Computed values

When TiTa<sub>2</sub>Mo [P4/mmm] is calculated with r²SCAN, the field gradient Vzz (Ti) is 0.60 ×10²¹ V/m², the field gradient's asymmetry (Ti) is 0.00, the quadrupole coupling size (Ti) is 3.60 MHz, the highest NQR line (Ti) is 0.772 MHz, the field gradient Vzz (Ta) is 0.78 ×10²¹ V/m² and the field gradient's asymmetry (Ta) is 0.00.